Calculated properties

Ir$_{3}$Y$_{4}$ in I-43d was studied in DFT-PBE, where its net magnetic moment μ equals 0.00 μ_B/atom.